Calculated properties

| Compound | Space group | Functional | Remark | Energy of mixing ΔE_mix (reference states: Sr3N2 and Sr3P2, both in space group C2/m) [meV atom⁻¹] |
|---|---|---|---|---|
| Sr3PN | No. 8 | PBE0 | doubtful: the cell and its end members may not have kept one structure | 96.73 |